Calculated properties

Within r²SCAN+rVV10, monoclinic C35H27N3O2 (space group C2, no. 5) is found to have a mean Bader basin volume (C) of 10.5 Å³, a mean Bader basin volume (H) of 6.6 Å³, a mean Bader basin volume (O) of 13.2 Å³ and a mean Bader basin volume (N) of 15.7 Å³.
Y2Ir3Pd2B4 (space group Fmmm) was studied in r²SCAN, where its mean Bader basin volume (Y) equals 14.6 Å³, its mean Bader basin volume (Ir) equals 19.4 Å³, its mean Bader basin volume (Pd) equals 16.2 Å³ and its mean Bader basin volume (B) equals 8.3 Å³.
monoclinic Rb2Sc3F11 (space group P21/m, no. 11) was studied in r²SCAN, where its mean Bader basin volume (Rb) equals 25.7 Å³, its mean Bader basin volume (Sc) equals 8.0 Å³ and its mean Bader basin volume (F) equals 15.2 Å³.
Within r²SCAN, tetragonal ScZrIr6 (space group P4/mmm, no. 123) is found to have a mean Bader basin volume (Sc) of 8.7 Å³, a mean Bader basin volume (Zr) of 10.8 Å³ and a mean Bader basin volume (Ir) of 17.1 Å³.
SnGeSe2 (space group P21/m) was studied in r²SCAN+rVV10, where its mean Bader basin volume (Sn) equals 23.3 Å³, its mean Bader basin volume (Ge) equals 18.9 Å³ and its mean Bader basin volume (Se) equals 28.4 Å³.
tetragonal BiNiSbO6 (space group P42nm, no. 102) was studied in r²SCAN+U, where its mean Bader basin volume (Bi) equals 12.5 Å³, its mean Bader basin volume (Ni) equals 8.8 Å³, its mean Bader basin volume (Sb) equals 9.1 Å³ and its mean Bader basin volume (O) equals 12.8 Å³.
monoclinic Rb2SrCu3F12 (space group C2/m, no. 12) was studied in r²SCAN, where its mean Bader basin volume (Rb) equals 27.1 Å³, its mean Bader basin volume (Sr) equals 16.5 Å³, its mean Bader basin volume (Cu) equals 7.4 Å³ and its mean Bader basin volume (F) equals 14.5 Å³.
Within r²SCAN, orthorhombic ScPtZn2 (space group Pmmn, no. 59) is found to have a mean Bader basin volume (Sc) of 10.3 Å³, a mean Bader basin volume (Pt) of 23.5 Å³ and a mean Bader basin volume (Zn) of 14.3 Å³.
monoclinic Sc3Zr2TaN6 (space group C2/m, no. 12) was studied in r²SCAN, where its mean Bader basin volume (Sc) equals 8.8 Å³, its mean Bader basin volume (Zr) equals 11.1 Å³, its mean Bader basin volume (Ta) equals 11.3 Å³ and its mean Bader basin volume (N) equals 12.8 Å³.
triclinic C3H14FInN2O6P2 (space group P-1, no. 2) was studied in r²SCAN+rVV10, where its mean Bader basin volume (N) equals 12.7 Å³, its mean Bader basin volume (H) equals 5.0 Å³, its mean Bader basin volume (In) equals 11.3 Å³, its mean Bader basin volume (C) equals 8.2 Å³, its mean Bader basin volume (P) equals 3.7 Å³ and its mean Bader basin volume (O) equals 16.8 Å³.
Within r²SCAN, tetragonal Pd2AgZn2 (space group P4/mbm, no. 127) is found to have a mean Bader basin volume (Pd) of 17.4 Å³, a mean Bader basin volume (Ag) of 17.5 Å³ and a mean Bader basin volume (Zn) of 11.6 Å³.
Within r²SCAN, orthorhombic La3RhSn (space group Pnma, no. 62) is found to have a mean Bader basin volume (La) of 26.1 Å³, a mean Bader basin volume (Rh) of 31.9 Å³ and a mean Bader basin volume (Sn) of 43.4 Å³.